DFT results

CoNi3Si8 in Pm-3m, neutral Co interstitial, 24-atom cell / DFT (PBE) / density of states within about 0.4 eV of the Fermi energy: 0.226 states/eV per atom
(001)-oriented rutile VO2 surface, slab thickness = 4.3 Å / r2SCAN meta-GGA (remark: doubtful: it includes the strain energy of another functional's geometry) / surface energy per unit area: 1.7 J m-2
Ba2Si in Fm-3m, (111) surface, 4.6 Å film / HSE06 hybrid DFT / ionisation energy: 2.3 eV
Ga3Al5Au4 in P-43m, no. 215, neutral Ga antisite on the Au site, 24-site supercell, all Δμ = 0 relative to the elemental phases / PBE+D3(BJ) (remark: doubtful: it includes the strain energy of another functional's geometry) / defect formation energy: 1.2 eV